Computed values

With r2SCAN ΔSCF on r2SCAN+rVV10 geometries, we obtain for a surface N atom (bonded to 4 Ga; 2.5 Å below the surface's top heavy atom; one of 12 alike) of GaN(0001) with 75% OH and 25% H2O on the top-layer Ga sites (remark: its lab check passed, but had no case like this; the slab has an unscreened polarization field; the surface is metastable, as it has a lower form; the slab's own field lowers the top's lines by roughly 0.2 eV against the substrate's) a core-level N 1s binding-energy shift (relative to the substrate's own line) of 0.02 eV and an initial-state part of the N 1s shift (relative to the substrate's own line) of -0.17 eV.